First-principles data

Calculations on zinc-site indium (site 3 of 3) in ordered Mg0.25Zn0.75Cu (P4/mmm) (on 1 of 12 sublattice sites) with MACE-MPA-0 (machine-learned potential) yield a substitutional energy of 0.47 eV.

With PBEsol, we obtain for O substituting for C in Ta2GaC MAX phase (P63/mmc) (1 in 8) a substitutional energy of -0.42 eV.

Calculations on Ni2VTe3 (P21/m) with HSE06+D3(BJ) yield a theoretical E_gap of 0.00 eV.

With PBEsol+SOC, we obtain for the (11-20) surface of NaCeSe2 (R-3m) (12.7 Å film) an E_vac − EF of 2.96 eV.

With r²SCAN, we obtain for Li substituting for Ir in NbIr (P4/mmm) (1 in 16) an electronic DOS in a window of about ±0.4 eV centered on the Fermi energy of 0.733 states/eV per atom.

Calculations on CrNa2F4 (P21/c) with HSEsol yield a magnetic moment of 0.57 μ_B/atom.

With HSE06, we obtain for UPS (P4/nmm) an electronic DOS in a window of about ±0.2 eV centered on the Fermi energy of 0.294 states/eV per atom, a spin polarization ratio near the Fermi energy of 22.51 % and a maximum local spin moment of 1.880 μB. Experimentally, it has an ordered moment of 1.6 μB (ZrSiS type, for U).

Calculations on a neutral iron monovacancy (site 6 of 6) in ZnFe14Ge (Cmmm) (32-atom supercell, elemental reference states) with PET-OMat-S (machine-learned potential) yield an E_form of 1.62 eV.